When F7K2W [C2/c, #15] is calculated with r2SCAN+U, the magnetic moment per atom is 0.1 μB per atom. When B2Cr2Ti [I4/mmm, #139] is calculated with r²SCAN, the ΔE_f is -0.5 eV per atom. We ran r²SCAN on Au2Sc2Y [P4/mbm, #127] and found that its reflectance (λ = 450 nm) is 45 %, its reflectance (λ = 550 nm) is 58 %, its reflectance (λ = 633 nm) is 61 % and its reflectance (λ = 650 nm) is 62 %. When Rh2Sc3Si4 [C2/m, #12] is calculated with r²SCAN, the Rh–Si nearest-neighbor distance is 2.35 Å and the Sc–Si nearest-neighbor distance is 2.73 Å. When Au2CaGaIn [P4/nmm, #129] is calculated with r²SCAN, the 4s-projected electron count per Ga site in the occupied bands is 1.4, the centroid of the occupied Ga 4s PDOS (E_F = 0) is -6.47 eV, the 4p-projected electron count per Ga site in the occupied bands is 2.5 and the centroid of the occupied Ga 4p PDOS (E_F = 0) is -3.28 eV. When AgAuHfMg [F-43m, #216] is calculated with r²SCAN, the incompressibility is 121 GPa. We ran r²SCAN on Ir6Ta7 [R-3m, #166] and found that its small-sphere absorption in water over the 400–700 nm range is 9.9 μm²/μm³ and its small-sphere absorption in water over the 700–1350 nm range is 4.4 μm²/μm³. When Mg4Sn2Sr [P4_2/mnm, #136] is calculated with r²SCAN, the incompressibility is 42 GPa. When AsGe3La2Rh4 [P-4m2, #115] is calculated with r²SCAN, the rigidity modulus is 53.0 GPa, the Young's modulus E is 141 GPa, the Poisson's ratio ν is 0.33, the density is 8.75 g/cm3, the bulk modulus under hydrostatic loading is 140 GPa and the universal elastic anisotropy (A_U) is 0.13. When Sr2Ca3Ge4 [P21/c] is calculated with r²SCAN, the Sr 4d contribution to N(E_F) in states per eV per Sr atom is 0.62, the Ca 3d contribution to N(E_F) in states per eV per Ca atom is 0.52, the Ge 4s contribution to N(E_F) in states per eV per Ge atom is 0.006 and the Ge 4p contribution to N(E_F) in states per eV per Ge atom is 1.06. When Cu2Si4Zr3 [C2/m, #12] is calculated with r²SCAN, the ΔE_f is -0.7 eV per atom. When O5SiSr3 [P4/ncc, #130] is calculated with r2SCAN shifted to the HSE06 gap, the long-wavelength refractive index is 1.76, the optical dielectric constant is 3.10, the n(589 nm) is 1.78, the optical anisotropy Δn in the long-wavelength limit is 0.005, the Δn at 589 nm is 0.005 and the Abbe number V_d is 54. In experiments on it, the refractive index is 1.785 (at 589 nm, least principal value). We ran r²SCAN on FGd3O12Se4 [P6_3mc, #186] and found that its rigidity modulus is 30.7 GPa, its Young's modulus E is 77.1 GPa, its Poisson's ratio ν is 0.26, its density is 5.06 g/cm3, its bulk modulus under hydrostatic loading is 53.0 GPa and its universal elastic anisotropy (A_U) is 0.02. When LaPtSr [P4/mmm, #123] is calculated with r²SCAN, the reflectance (λ = 450 nm) is 31 %, the reflectance (λ = 550 nm) is 64 %, the reflectance (λ = 633 nm) is 61 % and the reflectance (λ = 650 nm) is 60 %. When C12H8MnN4S2 [C2/c, #15] is calculated with r2SCAN+rVV10, the S quadrupolar coupling constant C_Q (absolute value) is 34.4 MHz and the position of the highest-frequency peak in the sulfur NQR spectrum is 17.3 MHz. We ran HSE06 on AsGeK [P6_3mc, #186] and found that its calculated electronic band gap is 0.9 eV.